Simulation summary

rev-vdW-DF2//r2SCAN+rVV10 run on MoO₂Cl₂ on 2×1-reconstructed Si₀.₅Ge₀.₅(100) with both atoms of each dimer capped by one Cl, coverage 0.82 per nm², reacted: MoO2Cl3 (with Cl from the surface, on Si) (remark: not checked against measurements; one random arrangement of the alloy; other products may be lower) finished: reactive adsorption energy from the gas (negative if exothermic) = -0.50 eV
ωB97M-V//r2SCAN+rVV10 run on SiH₃(NiPr₂) adsorbate on a dried a-SiO₂ slab with strained, exposed Si and 1.4 free OH groups/nm², coverage 0.69 per nm², reacted: split into SiC6H16N (on O) and H (on Si), 1 Si-H bond opened (remark: the same calculation in r2SCAN+rVV10 missed its lab check; one small patch, and a learned potential made the glass; the surface is metastable, as it has a lower form; other products may be lower) finished: reactive adsorption energy from the gas (negative if exothermic) = -3.39 eV
rev-vdW-DF2 run on GaCl₃ on clean W(110), coverage 0.88 per nm², reacted: split into GaCl (on W) and 2 × Cl (on W), 2 Ga-Cl bonds opened (remark: the same calculation in r2SCAN+rVV10 missed its lab check; counts from the monomer, though the vapour can be largely dimers; other products may be lower) finished: reactive adsorption energy from the gas (negative if exothermic) = -4.52 eV
r2SCAN+rVV10 run on N₂H₄ adsorbed on the clean, buckled-dimer Si(100)-p(2×2) surface, coverage 0.85 per nm², reacted: split into 2 × NH2 (on Si), 1 N-N bond opened (remark: this method missed its lab check; other products may be lower) finished: reactive adsorption energy from the gas (negative if exothermic) = -4.66 eV
rev-vdW-DF2//r2SCAN+rVV10 run on HfCl₄ on amorphous Al₂O₃ (7.2 F per nm²), coverage 0.90 per nm², reacted: split into HfCl3 (on F and O) and Cl (on Al), 1 Hf-Cl bond opened (remark: not checked against measurements; one small patch, and a learned potential made the glass; the surface is metastable, as it has a lower form; other products may be lower) finished: reactive adsorption energy from the gas (negative if exothermic) = -1.42 eV
rev-vdW-DF2 run on SiH₃Cl adsorbed on a bare TiN(100) slab, coverage 0.86 per nm², reacted: split into SiH3 (on N and Ti) and Cl (on Ti), 1 Si-Cl bond opened (remark: the same calculation in r2SCAN+rVV10 missed its lab check; other products may be lower) finished: reactive adsorption energy from the gas (negative if exothermic) = -1.29 eV
rev-vdW-DF2//r2SCAN+rVV10 run on HBr adsorbed on bare wurtzite ZnO(10-10), coverage 0.75 per nm², reacted: split into Br (on Zn) and H (on O), 1 Br-H bond opened (remark: not checked against measurements; other products may be lower) finished: reactive adsorption energy from the gas (negative if exothermic) = -2.20 eV
r2SCAN+rVV10 run on HCl adsorbate on a hydroxylated monoclinic HfO₂(001) surface with a bridging OH coverage of 7.6 per nm², coverage 0.95 per nm², reacted: split into Cl (on Hf) and H (on O), 1 Cl-H bond opened (remark: not checked against measurements; other products may be lower) finished: reactive adsorption energy from the gas (negative if exothermic) = -1.60 eV
HSE06-D3//r2SCAN+rVV10 run on SiHCl₃ adsorbed on OH-terminated amorphous InGaZnO₄ (6.9 OH nm⁻²), coverage 0.86 per nm², reacted: split into SiHCl2 (on O) and Cl (on Ga), 1 Si-Cl bond opened (remark: not checked against measurements; one small patch, and a learned potential made the glass; the surface is metastable, as it has a lower form; other products may be lower) finished: reactive adsorption energy from the gas (negative if exothermic) = -2.18 eV